Computed values

DFT-PBE predicts that a (100) thin film of TiCu (thickness of about 8 Å, with substitution of the outermost Cu by Al) has an average DOS within approximately ±0.2 eV of the Fermi level of 0.935 states/eV per atom.
DFT-PBEsol gives Na<sub>6</sub>ZnSn<sub>2</sub> (space group C2/m) an average DOS within approximately ±0.2 eV of the Fermi level of 0.115 states/eV per atom.
DFT (r2SCAN) predicts that monoclinic tungsten diphosphide (1 0 0) (7.4 Å thick) has an average DOS within approximately ±0.2 eV of the Fermi level of 0.519 states/eV per atom.
DFT-PBE gives fcc cobalt (1 1 1) (14.2 Å thick) an average DOS within approximately ±0.2 eV of the Fermi level of 1.110 states/eV per atom, a spin polarisation of the electronic states near the Fermi level of -72.74 % and a largest on-site spin moment of 1.727 μB.
DFT (r2SCAN) predicts that WMo<sub>5</sub> (1 0 0) (space group P2/m) (5.4 Å thick) has an average DOS within approximately ±0.2 eV of the Fermi level of 1.109 states/eV per atom.
DFT (LDA) predicts that a (001) film of MnSe (about 10 Å thick) has an average DOS within approximately ±0.2 eV of the Fermi level of 0.876 states/eV per atom, a spin polarisation of the electronic states near the Fermi level of -36.83 % and a largest on-site spin moment of 3.742 μB.
WC gives the (10-10) surface plane of ZrN (zirconium mononitride) (space group P6<sub>3</sub>/mmc) (8.2 Å thick) an average DOS within approximately ±0.2 eV of the Fermi level of 0.380 states/eV per atom.
DFT-PBEsol gives bcc iron (0 0 1) (5.6 Å thick) an average DOS within approximately ±0.2 eV of the Fermi level of 1.490 states/eV per atom, a spin polarisation of the electronic states near the Fermi level of -55.29 % and a largest on-site spin moment of 2.839 μB.